HSE06 run on magnesium oxide, B–B complex (BMg–BMg), charge -1, spin 1/2, about C2v symmetry, nucleus: Mg with 6 O at 2.05 to 2.20 Å, 2.7 Å from the atom with the most spin, mean of 4 alike finished: ²⁵Mg NQCC = 4.55 MHz, EFG asymmetry parameter η = 0.40, atomic spin population (Voronoi partitioning) = 0.003 electrons